DFT results

| Crystal | Functional | Mo-I bond length in the first product (bond formed by the reaction) [angstrom] | Mayer bond order of the new Mo-I bond in the first product | Charge on Mo in the first product from Hirshfeld population analysis [e] | Length of the newly formed Si–C bond in the second product [angstrom] | Mayer bond order of the new Si-C bond in the second product | net charge on Si in the second product from Hirshfeld population analysis [e] |
|---|---|---|---|---|---|---|---|
| gas-phase ligand exchange Mo(CH2CHCH2)Cp(CO)2 + SiH2I2 → MoCpI(CO)2 + SiH2ICH2CHCH2 | ωB97X-D3(BJ) | 2.61 | 1.13 | 0.35 | 1.87 | 1.06 | 0.29 |